Calculated properties

Calculations on a Sn-for-Sb substitution (Sn_Sb) (site 1 of 2) in GeSb₂Se₄ in #160 (1 in 8) with rev-vdW-DF2 yield a unit-cell parameter a of 4.006 Å, a c of 38.94 Å, a doped-site bond distance d_avg, averaged over the 6 nearest neighbours of 2.950 Å and a relative change in volume per atom of -0.797 %. Calculations on Li2CdZnF6 in R3 with PBEsol yield a unit-cell parameter a of 5.228 Å and a c of 14.08 Å. With PBE, we obtain for a C-for-N substitution (C_N) (site 6 of 6) in YGa₄AlN₆ in #156 (5.56% C) a unit-cell parameter a of 3.292 Å, a c of 16.18 Å, a doped-site bond distance d_avg, averaged over the 4 nearest neighbours of 1.996 Å and a relative change in volume per atom of 0.634 %. Calculations on ordered GeS₀.₅Se₁.₅ in #5 with PBEsol yield a unit-cell parameter a of 8.118 Å, a unit-cell parameter b of 9.465 Å and a c of 8.117 Å.